Calculated properties

Cu4AgBi (F-43m); r²SCAN (remark: metallic, and in good metals electrons carry most of the heat); K/G 2.91; vl 3.96 km s⁻¹; transverse sound velocity 1.92 km s⁻¹; average sound speed v_avg 2.16 km s⁻¹; Debye temperature 261 K; κL,min 0.71 W/(m·K)